{"formula": "PbBiF5", "sg": "C2/c", "xc": "PBEsol", "CBM effective mass [mₑ]": 0.55}
{"formula": "RbNa2AgO2", "sg": "Pnnm, no. 58", "xc": "HSE06", "calculated direct gap E_g,dir [eV]": 3.178}
{"formula": "TiCuPtAl", "sg": "F-43m, no. 216", "xc": "r2SCAN", "atomic volume [Å³ per atom]": 14}
{"formula": "ordered SrS0.25Se0.75", "sg": "Pmmm, no. 47", "case": "on the lattice of Ba4SSe3", "xc": "DD-r2SCANH", "calculated bandgap [eV]": 4.1}